Computed values

Task: estimate the PBEsol result for the Zr3MoRu2Si3(010) surface [Amm2, #38] (5.9 Å film).
Answer: surface energy γ 2.75 J m-2

Q: What does r2SCAN give for Mn replacing Mg (8-fold site) in Mg4Sc5Au [P4/mmm, #123] (1 in 16)?
A: The electronic DOS in a window of about ±0.4 eV centered on the Fermi energy is 0.849 states/eV per atom.